transition-state theory on RPBE with r²SCAN+rVV10's prefactor gives a single Fe adatom at a B step (with a triangular microfacet) of Ag(111) (remark: the same calculation in r2SCAN+rVV10 missed its lab check on barriers) a rate per path of descending the step by a hop (25 °C) of 270000 s⁻¹, a rate per path of descending the step by a hop (100 °C) of 6.9e+06 s⁻¹, a rate per path of descending the step by a hop (250 °C) of 2.7e+08 s⁻¹ and a rate per path of descending the step by a hop (400 °C) of 2.1e+09 s⁻¹.